DFT results

crystal	space group	case	functional	remark	result
CO adsorbed on Rh(111) precovered with 9.9 CO per nm²	-	1.01 nm² cell	RPBE//rev-vdW-DF2	the same calculation in rev-vdW-DF2 missed its lab check on clean surfaces	adsorption energy (negative if bound) -0.71 eV; change in adsorption energy from the clean surface (positive if weaker) 0.87 eV
gas-phase dissociation InMe(iBu) → InMe + iBu	-	-	ωB97M-V//ωB97X-D3(BJ)	not checked against measurements	bond dissociation energy at 0 K 0.98 eV
interstitial Mg atom in porous organosilicate glass (SiCOH) with two methyls per three Si atoms	-	defect charge +2, E_F at mid-gap, mean over cells (lowest-energy site in each)	r2SCAN+rVV10 on r2SCAN geometries	not checked against measurements; the glass is a bond-switching model	solution energy (against bulk Mg) 0.62 eV; solution energy (against a free Mg atom) -1.19 eV
gaseous Co(SiCl3)(CO)3	-	name: tricarbonyl(trichlorosilyl)cobalt	ωB97M-V//ωB97X-D3(BJ)	-	Co 4s share of the extra electron's orbital in the relaxed anion 4 %; share of the extra electron's orbital in the relaxed anion that lies outside the free atoms' occupied shells 5 %; root-mean-square radius of the extra electron's orbital in the relaxed anion 1.9 Å
Ni2Al3	P-3m1	randomly placed Ni vacancies, 3.0 per 100 lattice sites, or 8% of the Ni sites	DFT (PBEsol)	-	density of states at the Fermi level 0.30 states/(eV atom)
Ti-doped wurtzite Al0.75Sc0.25N with Ti on 12.5% of cation sites and charge-compensating vacancies on 4.17% of cation sites	-	fully relaxed Al28Sc12Ti6N48 supercell, one special quasi-random structure	r2SCAN meta-GGA	the same calculation in r2SCAN+rVV10 missed its lab check; functionals disagree widely	electromechanical coupling kt² 33.5 %
a-In–Ga–Zn–O with cation ratio In:Ga:Zn = 3:1:2	-	Ga atom (bonded to 4 O at 1.81 to 1.89 Å), quenched structure 6, no defects	r2SCAN with semicore states	such values missed their lab check; a learned potential made the glass	quadrupole coupling C_Q of ⁷¹Ga -18.1 MHz
bare TiN(100) slab	-	reaction Mo(C6H6)2 → C12H11Mo* + H* (by C-H scission, on the surface's metal atoms) at a full inhibitor layer of aniline (bound by aniline → C6H6N* + ½ H2; 4.5 per nm²), less one molecule per cell,, 1.78 nm² supercell, gas pressure 10 Pa	transition-state theory on optB88-vdW//r2SCAN+rVV10	not checked against measurements; a structure isn't fully relaxed; assumes that the H is carried off; other bonds change too; with estimated vibrations	log10 of the net rate per site in s⁻¹, ignoring competing reactions (150 °C) -1.6; log10 of the net rate per site in s⁻¹, ignoring competing reactions (250 °C) -1.0; log10 of the net rate per site in s⁻¹, ignoring competing reactions (350 °C) -0.8
V_O + H + F complex near the a-HfO2/a-InGaZn4O7 interface	-	0.6 angstroms inside the InGaZn4O7 (amorphous) from interface 1	TASK	one site in one model; one charge is only metastable; the glass itself may hold the carrier; the same calculation in HSE06 missed its lab check	transition level above valence band of amorphous InGaZn4O7 (+2/0) 2.32 eV
AlH2F* dissociation to AlHF* + H* on the IrAl(110) surface exposing both Al and Ir	-	-	optB88-vdW//rev-vdW-DF2	this method puts whole depositions too far uphill; a bond is so stretched that an adsorbate may be little more than its pieces	reaction energy (each species adsorbed separately) -0.26 eV
EtI adsorbed on amorphous Si3N4 with 4.3 NH2 and 4.3 NH per nm²	-	non-dissociative adsorption, θ = 0.86 nm⁻²	ωB97M-V//r2SCAN+rVV10	not checked against measurements; one small patch, and a learned potential made the glass; the surface is metastable, as it has a lower form	adsorption energy (negative if bound) -0.60 eV
alpha-quartz SiO2	P3221	S on O's site next to S on O's site, charge +2	r2SCAN meta-GGA	-	Bader charge of Si (mean over 2 atoms 2.5 Å from the defect's centre) 3.14 e; Bader charge of O (mean over 4 atoms 2.9 Å from the defect's centre) -1.60 e; Bader charge of Si (mean over 2 atoms 3.1 Å from the defect's centre) 3.12 e; Bader charge of O (mean over 2 atoms 3.4 Å from the defect's centre) -1.60 e; Bader charge of O (mean over 4 atoms 3.8 Å from the defect's centre) -1.59 e